| Crystal | Case | Functional | Remark | O K-edge onset energy (σ = 0.25 Mb) [eV] | Center of mass of the O K-edge XAS spectrum between 528 and 548 eV [eV] | Energy position of peak 1 of 2 in the O K-edge X-ray absorption near-edge structure [eV] | E_peak (O K-edge XAS, 2nd of 2 peaks) [eV] |
|---|---|---|---|---|---|---|---|
| a-InGaZnO4 | O atom (of a hydroxyl; neighbours Ga at 2.09 Å (which has 5 O), In at 2.11 Å (5 O), Zn at 2.23 Å (5 O); H at 0.991 Å; 0.99 Å from the defect) at interstitial H (charge +1; as a hydroxyl; nearest metals In at 2.5 Å, Ga at 2.6 Å, Ga at 2.7 Å, Zn at 2.7 Å and In at 3.0 Å), spectral broadening 1 eV, measured ZnO peak used as the energy calibration standard | r2SCAN with a full core hole | such values missed their lab check; a learned potential made the glass | 533.14 | 539.25 | 536.7 | 538.8 |